{"compound": "PtPd8As2", "space_group": "C2/m", "system": "(110) surface, 3.8 Å film", "method": "DFT (r2SCAN)", "vacuum work function [eV]": 4.70}
{"compound": "ordered Sc0.375Ga0.375Al0.25N", "space_group": "P-4", "system": "neutral Sc-on-Ga antisite (site 2 of 2), 32-atom supercell", "method": "hybrid DFT (HSE06)", "computed largest energy gap near the Fermi level [eV]": 4.178, "computed energy gap between occupied and unoccupied states [eV]": 4.178}
{"compound": "Ru3Pt3Ag4Cu4", "space_group": "P-1", "method": "optB88-vdW", "N(E) within ~0.4 eV of E_F [states/eV per atom]": 0.740}
{"compound": "CsAg2Cl3", "space_group": "Cmcm", "method": "DFT (r2SCAN)", "remark": "doubtful", "directionally averaged hole effective mass (harmonic mean) [mₑ]": 2.077}
{"compound": "ilmenite NiTiO3", "space_group": "R-3", "system": "Ir substituting for Ni, 1 in 8", "method": "DFT (PBEsol)", "total magnetization of the cell [Bohr magnetons]": 13, "maximum local spin moment [Bohr magnetons]": 1.424}
{"compound": "CsLiSeO4", "space_group": "F-43m", "system": "neutral Se vacancy, 56-atom cell, μ_i = μ_i(pure element)", "method": "DFT (r2SCAN)", "remark": "doubtful: the cell's symmetry or starting geometry may have kept it from a lower structure", "energy of formation [eV]": 11.17}
{"compound": "(100) ordered Mg0.4Zn0.6S0.8Se0.2 surface", "space_group": "Imm2", "system": "thickness t = 7.8 Å", "method": "HISS", "computed E_g^dir [eV]": 3.971}
{"compound": "TiIrGa5", "space_group": "P4/mmm", "system": "Sn on the Ga site (11-fold site), 1 out of 20", "method": "DFT (r2SCAN)", "remark": "doubtful: the cells may differ in a second way, such as a distortion that only some of them made, so their differences needn't come from the stated change", "unit cell dimension c [Å]": 6.281}
{"compound": "PtAuGa2", "space_group": "P-3m1", "method": "MS-PBEl", "N(E) within ~0.4 eV of E_F [states/eV per atom]": 0.364}
{"compound": "Sc3RhCo2Ge3", "space_group": "Amm2", "method": "DFT (PBEsol)", "N(E) within ~0.2 eV of E_F [states/eV per atom]": 0.520, "modulus of rigidity (Hill average) [GPa]": 78.55, "Young's modulus (Voigt–Reuss–Hill average) [GPa]": 200.4, "Poisson's ratio (Hill)": 0.276, "longitudinal wave velocity of the polycrystalline aggregate [km s⁻¹]": 6.030, "speed of sound (shear waves, polycrystal) [km s⁻¹]": 3.354}
{"compound": "Mo3S5Se", "space_group": "P3m1", "method": "TM", "computed largest energy gap near the Fermi level [eV]": 0.654, "computed energy gap between occupied and unoccupied states [eV]": 0.654}
{"compound": "barium oxide", "space_group": "P4/nmm", "method": "HSE06+D3", "ρ_calc [g/cc]": 6.241, "average distance from each atom to its closest neighbor [Å]": 2.563, "mean bond length at the Ba site for 4-fold coordination [Å]": 2.563, "measured": "BaO (halite, Fm-3m): density 6.09 g/cm³ (calculated from molar volume)"}
{"compound": "CaAg2S2", "space_group": "P-3m1", "system": "Hg substituting for Ag, 1 in 18", "method": "optB86b-vdW", "total magnetization of the cell [Bohr magnetons]": 0.924, "maximum local spin moment [Bohr magnetons]": 0.174}
{"compound": "ordered Sr0.5Ca0.5TiO3", "space_group": "I-42m", "system": "neutral Ti vacancy, 40-atom supercell", "method": "PBEsol+U", "total magnetization of the cell [Bohr magnetons]": 3.981, "maximum local spin moment [Bohr magnetons]": 0.407}
{"compound": "Ba3MgY3Se8", "space_group": "R-3m", "system": "neutral Mg-on-Se antisite (6-fold site), 30-atom supercell", "method": "DFT (r2SCAN)", "N(E) within ~0.4 eV of E_F [states/eV per atom]": 0.314}
{"compound": "Chevrel-phase Mo6BiSe8", "system": "neutral Se vacancy (3-fold site), 30-atom cell, μ_i = μ_i(pure element)", "method": "r²SCAN+SOC", "remark": "doubtful: it includes the strain energy of another functional's geometry", "energy of formation [eV]": 2.68}
{"compound": "ZrTiN", "space_group": "Pmmn", "system": "Hf on the Zr site, with 25% hafnium", "method": "DFT (r2SCAN)", "N(E) within ~0.4 eV of E_F [states/eV per atom]": 0.648}
{"compound": "CuBiSF2", "space_group": "Cmcm", "method": "hybrid DFT (HSE06)", "computed electronic band gap [eV]": 3.12}
{"compound": "Ra2YOsO6", "space_group": "Fm-3m", "system": "Ba on the Ra site, 1 out of 8", "method": "r²SCAN+D3(BJ)-ATM", "remark": "not the ground state", "computed largest energy gap near the Fermi level [eV]": 0.643, "computed energy gap between occupied and unoccupied states [eV]": 0.643}
{"compound": "(100) copper(II) tantalate surface", "space_group": "Imm2", "system": "thickness t = 11.3 Å", "method": "DFT (r2SCAN)", "magnetization M [μ_B/atom]": 0.11}
{"compound": "Nb3Ru4In", "space_group": "R-3m", "system": "Zr on the Nb site (8-fold site), 1 out of 12", "method": "DFT (PBEsol)", "N(E) within ~0.4 eV of E_F [states/eV per atom]": 0.946}
{"compound": "ZrV2SnSe8", "space_group": "C2", "system": "2D form, 1 ML", "method": "PBEsol+DMFT", "remark": "doubtful: the cells may differ in a second way, such as a distortion that only some of them made, so their differences needn't come from the stated change", "computed electronic band gap [eV]": 0.00}
{"compound": "La2Zr2O5Te2", "space_group": "I4/mmm", "system": "(101) surface, 12.2 Å film", "method": "hybrid DFT (HSE06)", "ionization potential (IP) [eV]": 3.56}
{"compound": "ordered AlAs0.375Sb0.625", "space_group": "Pm", "system": "Bi on the Sb site (site 2 of 4), 1 out of 20", "method": "MACE-MPA-0+D3(BJ) (machine-learned potential)", "substitution energy [eV]": 0.61}
{"compound": "ordered SnS1.5Te0.5", "system": "N on the S site (site 2 of 3) in a sheet, 1 out of 18", "method": "r²SCAN+SOC", "computed energy gap between occupied and unoccupied states [eV]": 0.000}
{"compound": "Zr5InPb3", "space_group": "P6_3/mcm", "system": "Sc on the Zr site (7-fold site), 1 out of 20", "method": "hybrid DFT (HSE06)", "substitution energy [eV]": -0.12}
{"compound": "Au6AgIn3", "space_group": "P2_1/m", "method": "DFT (PBEsol)", "lowest q = 0 optical phonon frequency ν_opt (minus sign if imaginary) [cm^-1]": 17.17}
{"compound": "ordered BeSn0.5Ge0.5P2", "space_group": "I-4", "method": "SevenNet-l3i5+D3(BJ) (machine-learned potential)", "elastic stiffness constant C44 [GPa]": 51.88, "Poisson's ratio (Hill)": 0.298, "longitudinal wave velocity of the polycrystalline aggregate [km s⁻¹]": 5.858, "speed of sound (shear waves, polycrystal) [km s⁻¹]": 3.143, "θ_D from elastic constants [K]": 396.9}
{"compound": "Sc2ZrO", "space_group": "P6_3/mmc", "method": "HISS", "computed electronic band gap [eV]": 0.00}
{"compound": "GaAlAs2", "space_group": "P1", "system": "neutral Al vacancy (site 2 of 3), 24-atom cell", "method": "rev-vdW-DF2", "computed largest energy gap near the Fermi level [eV]": 0.528, "computed energy gap between occupied and unoccupied states [eV]": 0.000}
{"compound": "Ti2V10Cr3Mo", "space_group": "Pmmm", "method": "hybrid DFT (HSE06)", "volume per atom [Å3/atom]": 13.2}
{"compound": "Y5Pt2Ag", "space_group": "Fmmm", "system": "Co substituting for Pt, 1 in 8", "method": "hybrid DFT (HSE06)", "N(E) within ~0.4 eV of E_F [states/eV per atom]": 0.809}